Crystal; Space group; Theory; Result
FePdO4; I41md; r²SCAN+U; "interband contribution to ε2 at 0.5 eV 39; interband contribution to ε2 at 0.75 eV 30; interband contribution to ε2 at 1 eV 15; interband contribution to ε2 at 1.25 eV 10; interband contribution to ε2 at 1.5 eV 7.9; interband contribution to ε2 at 2 eV 10"
La2Au4GeSi3; P-4m2; r2SCAN meta-GGA; "interband contribution to ε2 at 3 eV 14; interband contribution to ε2 at 5 eV 7.1"
SrCaZn; P4/mmm; r2SCAN meta-GGA; "interband contribution to ε2 at 3 eV 3.1; interband contribution to ε2 at 5 eV 3.5"
Ge2LaMgNi2; P-3m1, trigonal; r2SCAN meta-GGA; "interband contribution to ε2 at 0.5 eV 63; interband contribution to ε2 at 0.75 eV 25; interband contribution to ε2 at 1 eV 16; interband contribution to ε2 at 1.25 eV 18; interband contribution to ε2 at 1.5 eV 13; interband contribution to ε2 at 2 eV 9.8"
Au4InTi3; P4/mmm, tetragonal; r2SCAN meta-GGA; "interband contribution to ε2 at 0.5 eV 59; interband contribution to ε2 at 0.75 eV 45; interband contribution to ε2 at 1 eV 33; interband contribution to ε2 at 1.25 eV 30; interband contribution to ε2 at 1.5 eV 27; interband contribution to ε2 at 2 eV 17"
ZrNiAl-type AlGdPd; -; r2SCAN meta-GGA; "interband contribution to ε2 at 3 eV 10; interband contribution to ε2 at 5 eV 7.8"
Ag3BaSr; Cmcm, orthorhombic; r2SCAN meta-GGA; "interband contribution to ε2 at 3 eV 4.1; interband contribution to ε2 at 5 eV 3.0"
Ga2LaRu2Y; P-3m1, trigonal; r2SCAN meta-GGA; "interband contribution to ε2 at 0.5 eV 47; interband contribution to ε2 at 0.75 eV 39; interband contribution to ε2 at 1 eV 33; interband contribution to ε2 at 1.25 eV 37; interband contribution to ε2 at 1.5 eV 35; interband contribution to ε2 at 2 eV 24"
Lu2Rh2O7; Fd-3m; r2SCAN meta-GGA; "interband contribution to ε2 at 0.5 eV 19; interband contribution to ε2 at 0.75 eV 6.9; interband contribution to ε2 at 1 eV 2.9; interband contribution to ε2 at 1.25 eV 1.9; interband contribution to ε2 at 1.5 eV 0.60; interband contribution to ε2 at 2 eV 0.70"
YMgCu10; Pmmm; r2SCAN meta-GGA; "interband contribution to ε2 at 0.5 eV 116; interband contribution to ε2 at 0.75 eV 66; interband contribution to ε2 at 1 eV 37; interband contribution to ε2 at 1.25 eV 23; interband contribution to ε2 at 1.5 eV 13; interband contribution to ε2 at 2 eV 11"
CuSc3Zn2; P4/mmm, tetragonal; r2SCAN meta-GGA; "interband contribution to ε2 at 0.5 eV 41; interband contribution to ε2 at 0.75 eV 13; interband contribution to ε2 at 1 eV 7.2; interband contribution to ε2 at 1.25 eV 12; interband contribution to ε2 at 1.5 eV 14; interband contribution to ε2 at 2 eV 13"
Ga2Mg2SrZn2; R-3m, rhombohedral; r2SCAN meta-GGA; "interband contribution to ε2 at 0.5 eV 16; interband contribution to ε2 at 0.75 eV 12; interband contribution to ε2 at 1 eV 20; interband contribution to ε2 at 1.25 eV 20; interband contribution to ε2 at 1.5 eV 25; interband contribution to ε2 at 2 eV 23"
Ca2Rh2Zn15; R-3m, rhombohedral; r2SCAN meta-GGA; "interband contribution to ε2 at 3 eV 11; interband contribution to ε2 at 5 eV 5.9"
Mg3RhAg2; P-3m1; r2SCAN meta-GGA; "interband contribution to ε2 at 0.5 eV 115; interband contribution to ε2 at 0.75 eV 60; interband contribution to ε2 at 1 eV 37; interband contribution to ε2 at 1.25 eV 18; interband contribution to ε2 at 1.5 eV 12; interband contribution to ε2 at 2 eV 9.3"
GaY2Zn2; C2/m, monoclinic; r2SCAN meta-GGA; "interband contribution to ε2 at 0.5 eV 75; interband contribution to ε2 at 0.75 eV 50; interband contribution to ε2 at 1 eV 42; interband contribution to ε2 at 1.25 eV 29; interband contribution to ε2 at 1.5 eV 20; interband contribution to ε2 at 2 eV 14"
AuPd5Zr6; C2/m, monoclinic; r2SCAN meta-GGA; "interband contribution to ε2 at 3 eV 8.1; interband contribution to ε2 at 5 eV 10"
Ag3IrY4; R-3m, rhombohedral; r2SCAN meta-GGA; "interband contribution to ε2 at 0.5 eV 62; interband contribution to ε2 at 0.75 eV 40; interband contribution to ε2 at 1 eV 22; interband contribution to ε2 at 1.25 eV 14; interband contribution to ε2 at 1.5 eV 12; interband contribution to ε2 at 2 eV 7.9"
Bi4Pt2Sr3; C2/m, monoclinic; r²SCAN+rVV10; "interband contribution to ε2 at 0.5 eV 24; interband contribution to ε2 at 0.75 eV 35; interband contribution to ε2 at 1 eV 28; interband contribution to ε2 at 1.25 eV 29; interband contribution to ε2 at 1.5 eV 21; interband contribution to ε2 at 2 eV 13"
GeSSe2Y4; P2/m, monoclinic; r2SCAN meta-GGA; "interband contribution to ε2 at 3 eV 6.0; interband contribution to ε2 at 5 eV 6.3"
Ca2GePd; Amm2, orthorhombic; r2SCAN meta-GGA; "interband contribution to ε2 at 3 eV 11; interband contribution to ε2 at 5 eV 5.6"
La3Pt4Sb4; Immm, orthorhombic; r2SCAN meta-GGA; "interband contribution to ε2 at 3 eV 13; interband contribution to ε2 at 5 eV 9.7"
CuPt4W; C2/m, monoclinic; r2SCAN meta-GGA; "interband contribution to ε2 at 3 eV 21; interband contribution to ε2 at 5 eV 7.5"
SrLa4Au5; P4/mmm; r2SCAN meta-GGA; "interband contribution to ε2 at 3 eV 3.6; interband contribution to ε2 at 5 eV 8.2"
B2GaRh2; I4/mmm, tetragonal; r2SCAN meta-GGA; "interband contribution to ε2 at 0.5 eV 62; interband contribution to ε2 at 0.75 eV 33; interband contribution to ε2 at 1 eV 18; interband contribution to ε2 at 1.25 eV 8.9; interband contribution to ε2 at 1.5 eV 6.8; interband contribution to ε2 at 2 eV 6.2"
YMgCu2Si2; P-3m1; r2SCAN meta-GGA; "interband contribution to ε2 at 0.5 eV 33; interband contribution to ε2 at 0.75 eV 18; interband contribution to ε2 at 1 eV 13; interband contribution to ε2 at 1.25 eV 13; interband contribution to ε2 at 1.5 eV 15; interband contribution to ε2 at 2 eV 15"
SSeSi2Zr2; P4mm, tetragonal; r2SCAN meta-GGA; "interband contribution to ε2 at 3 eV 13; interband contribution to ε2 at 5 eV 14"
indium; P4132, cubic; r2SCAN meta-GGA; "interband contribution to ε2 at 3 eV 4.6; interband contribution to ε2 at 5 eV 1.0"
Al4ScY3; P4/mmm, tetragonal; r2SCAN meta-GGA; "interband contribution to ε2 at 0.5 eV 18; interband contribution to ε2 at 0.75 eV 18; interband contribution to ε2 at 1 eV 23; interband contribution to ε2 at 1.25 eV 29; interband contribution to ε2 at 1.5 eV 34; interband contribution to ε2 at 2 eV 31"
AsIn2Sr; Amm2, orthorhombic; r²SCAN+rVV10; "interband contribution to ε2 at 0.5 eV 19; interband contribution to ε2 at 0.75 eV 33; interband contribution to ε2 at 1 eV 29; interband contribution to ε2 at 1.25 eV 22; interband contribution to ε2 at 1.5 eV 18; interband contribution to ε2 at 2 eV 17"
Ca2Pd4CuSb3; P-4m2; r2SCAN meta-GGA; "interband contribution to ε2 at 3 eV 7.5; interband contribution to ε2 at 5 eV 6.1"
Ni3Sn-type La3Al; P63/mmc; r2SCAN meta-GGA; "interband contribution to ε2 at 3 eV 13; interband contribution to ε2 at 5 eV 6.0"
CIrLaN; P4/nmm, tetragonal; r2SCAN meta-GGA; "interband contribution to ε2 at 3 eV 15; interband contribution to ε2 at 5 eV 10"